Bi2S3 (bismuth trisulfide) [P63mc]; r2SCAN+rVV10; mass density: 6.50 g/cc; energy above the convex hull of competing phases: 33 meV per atom; atomization energy per atom: 3.29 eV per atom; vs measured: Bi2S3 (Pnma): cohesive energy = 1393.7 kJ/mol (298 K, standard enthalpy of atomisation); Bi2S3 (bismuthinite, Pnma): density = 6.78 g/cm³ (natural mineral)
CdS2Sn [R-3m]; r2SCAN+rVV10; mass density: 5.53 g/cc; energy above the convex hull of competing phases: 85 meV per atom; atomization energy per atom: 3.31 eV per atom
LaTe3 (lanthanum tritelluride) [P21/m]; vdW-DF-cx; mass density: 6.33 g/cc; energy above the convex hull of competing phases: 224 meV per atom; density of states at the Fermi level: 0.70 per eV per atom; vs measured: LaTe3 (orthorhombic (pseudotetragonal), Cmcm): density = 6.88 g/cm³
N4ScZr2 [I-42d]; r²SCAN; mass density: 6.18 g/cc; atomization energy per atom: 6.50 eV per atom; density of states at the Fermi level: 0.41 per eV per atom
tetragonal LaVO4 [I41/amd]; r²SCAN; mass density: 4.62 g/cc; energy above the convex hull of competing phases: -172 meV per atom; atomization energy per atom: 6.61 eV per atom
Bi17CmSb6Se36 [Pm]; r2SCAN+rVV10; mass density: 6.98 g/cc; energy above the convex hull of competing phases: 26 meV per atom; atomization energy per atom: 3.13 eV per atom
C2Sn2Ti3 [P-3m1]; r²SCAN; mass density: 6.39 g/cc; atomization energy per atom: 5.82 eV per atom; density of states at the Fermi level: 0.199 per eV per atom
VF4 (vanadium(IV) fluoride) [P21/c]; r2SCAN+U+rVV10; mass density: 3.49 g/cc; energy above the convex hull of competing phases: -37 meV per atom; vs measured: density = 3.15 g/cm³ (293 K, pyknometry)
Ge4Lu7O20Tl [P1]; r²SCAN; mass density: 8.21 g/cc; energy above the convex hull of competing phases: 18 meV per atom; atomization energy per atom: 6.17 eV per atom
LiGaO2 (lithium gallium oxide) [Pnma]; r2SCAN+rVV10; mass density: 5.33 g/cc; energy above the convex hull of competing phases: 41 meV per atom; atomization energy per atom: 4.80 eV per atom; vs measured: LiGaO2 (orthorhombic, Pna21): density = 4.175 g/cm³
B31BeN31O [R3m]; r²SCAN; mass density: 3.48 g/cc; energy above the convex hull of competing phases: 89 meV per atom; atomization energy per atom: 6.76 eV per atom
KTi6Bi4Sb4 [P6/mmm]; r2SCAN+rVV10; mass density: 7.05 g/cc; atomization energy per atom: 3.91 eV per atom; density of states at the Fermi level: 0.50 per eV per atom
MoO14Ta2Ti2Zr [P21/m]; r2SCAN+rVV10; mass density: 5.64 g/cc; energy above the convex hull of competing phases: 44 meV per atom; atomization energy per atom: 6.98 eV per atom
Mo3N6Sc [P63/mcm]; r²SCAN; mass density: 6.81 g/cc; energy above the convex hull of competing phases: -58 meV per atom; atomization energy per atom: 5.87 eV per atom
orthorhombic molybdenum digermanide; r²SCAN; mass density: 8.50 g/cc; energy above the convex hull of competing phases: -75 meV per atom; atomization energy per atom: 4.61 eV per atom; density of states at the Fermi level: 0.10 per eV per atom; vs measured: MoGe2 (β, MoSi2 type, I4/mmm): density = 8.91 g/cm³ (calculated from X-ray cell)
Li6TiW(O2)8 [C2/m]; r²SCAN; mass density: 4.00 g/cc; energy above the convex hull of competing phases: 386 meV per atom; density of states at the Fermi level: 0.10 per eV per atom
Nb2O5 [C2/c]; r²SCAN; mass density: 4.51 g/cc; energy above the convex hull of competing phases: 6 meV per atom; atomization energy per atom: 6.73 eV per atom; vs measured: density = 5.29 g/cm³ (B, X-ray); Nb2O5 (phase not stated): cohesive energy = 6.85 eV per atom (atomization enthalpy at 298 K, from measured heats, thermochemical cycle)
Bi2GeO5 [Cmc21]; r²SCAN; mass density: 8.09 g/cc; energy above the convex hull of competing phases: 9 meV per atom; atomization energy per atom: 4.36 eV per atom
In3S8SiTl3 [Cc]; r2SCAN+rVV10; mass density: 5.02 g/cc; energy above the convex hull of competing phases: 48 meV per atom; atomization energy per atom: 3.65 eV per atom
ScHf2IrGeSi [Cmcm]; r²SCAN; mass density: 10.54 g/cc; energy above the convex hull of competing phases: 78 meV per atom; atomization energy per atom: 6.31 eV per atom; density of states at the Fermi level: 0.54 per eV per atom
Al3CuO6 [R3]; r²SCAN; mass density: 4.57 g/cc; energy above the convex hull of competing phases: 41 meV per atom; atomization energy per atom: 5.77 eV per atom
ordered Ta0.5Nb0.5Re [Fm-3m]; GGA-PBEsol; mass density: 16.84 g/cc; energy above the convex hull of competing phases: 0 meV per atom; density of states at the Fermi level: 0.28 per eV per atom
AsCs2P2 [Fmmm]; r2SCAN+rVV10; mass density: 3.69 g/cc; energy above the convex hull of competing phases: 14 meV per atom; atomization energy per atom: 2.94 eV per atom
CsHIn2K4NNaS5 [P1]; r2SCAN+rVV10; mass density: 2.96 g/cc; energy above the convex hull of competing phases: 67 meV per atom; atomization energy per atom: 3.27 eV per atom
Cu4I4IrNiPt4Te11 [C2/m]; r2SCAN+rVV10; mass density: 8.09 g/cc; energy above the convex hull of competing phases: 81 meV per atom; atomization energy per atom: 3.73 eV per atom; density of states at the Fermi level: 0.20 per eV per atom
Co2Si-type dinickel germanide; r²SCAN; mass density: 9.10 g/cc; energy above the convex hull of competing phases: 3 meV per atom; atomization energy per atom: 4.65 eV per atom; density of states at the Fermi level: 0.51 per eV per atom
B2N2SnZr4 [Pmmn]; r²SCAN; mass density: 6.84 g/cc; energy above the convex hull of competing phases: 139 meV per atom; atomization energy per atom: 6.53 eV per atom; density of states at the Fermi level: 0.35 per eV per atom
V8Ru3Pd [P4/mmm]; r²SCAN; mass density: 8.41 g/cc; atomization energy per atom: 5.30 eV per atom; density of states at the Fermi level: 0.867 per eV per atom
Cs3HI2 [Amm2]; r2SCAN+rVV10; mass density: 4.25 g/cc; energy above the convex hull of competing phases: 45 meV per atom; atomization energy per atom: 2.51 eV per atom
ordered Mg0.25Hg0.5Cd0.25S [I-42m]; r2SCAN+rVV10; mass density: 5.62 g/cc; energy above the convex hull of competing phases: 42 meV per atom; atomization energy per atom: 2.82 eV per atom
AgCu2SbSe4 [I-42m]; r2SCAN+rVV10; mass density: 5.87 g/cc; energy above the convex hull of competing phases: 25 meV per atom; atomization energy per atom: 3.30 eV per atom; density of states at the Fermi level: 0.05 per eV per atom
NaCr4Tc(CO)20(C2HNF2)3(CN)F2 [P1]; r2SCAN+rVV10; mass density: 2.17 g/cc; atomization energy per atom: 5.45 eV per atom